Simulation summary

CMn4OsTcZn2 in Pmmm, (001) surface plane
functional: r2SCAN meta-GGA
surface energy: 1.57 J/m²